Simulation summary

| formula | symmetry | case | theory | result | measured |
|---|---|---|---|---|---|
| tetragonal MgAg2SnTe4 | I-4 | +2.4% [100] uniaxial strain, lateral dimensions fixed | PBE0 | calculated lowest direct band-gap energy E_dir 1.669 eV | - |
| monoclinic Sb4SSeTe4 | Pm | - | HISS | calculated lowest direct band-gap energy E_dir 0.882 eV | - |
| rhombohedral Na2ScO6I | R-3 | - | HSE06 | calculated lowest direct band-gap energy E_dir 4.498 eV | - |
| rhombohedral Ga3BP4 | R3m | - | HSE06 | calculated lowest direct band-gap energy E_dir 1.541 eV; harmonic average of the effective mass of holes over crystal directions 0.242 m_0 | - |
| trigonal In6PAs5 | P3m1 | - | HSE03 | calculated lowest direct band-gap energy E_dir 0.396 eV | - |
| rhombohedral MgPb2ZnTe4 | R3m | in the MgHg2ZnTe4 lattice | PBE0 | calculated lowest direct band-gap energy E_dir 2.062 eV | - |
| La2Se3 | R-3c | - | DD-RSH-CAM | calculated lowest direct band-gap energy E_dir 3.603 eV | La2Se3 (I-43d): band gap = 2.3 eV |
| rhombohedral CsClF6 | R-3 | - | HSE06 | calculated lowest direct band-gap energy E_dir 4.602 eV | - |